Crystal	Space group	Case	Functional	Result
Mg₂Zn₂Mo₅N₉	R3m, No. 160	-	PBEsol, Reuss's bound at 300 K	PBEsol Reuss bulk modulus KR at 300 K 256.2 GPa
Mg₂RuH₆	P-3, No. 147	-	HSE06 hybrid DFT	calculated smallest direct band-gap energy Eg,dir 4.12 eV
calcite-type InBO₃	-	temperature: 300	Boltzmann equation in PBEsol	orientation-averaged κ_lat at T = 300 K from PBEsol 14.73 W/(m K)
RhSeCl	P6₃mc, No. 186	-	r2SCAN meta-GGA	E_form -0.74 eV atom⁻¹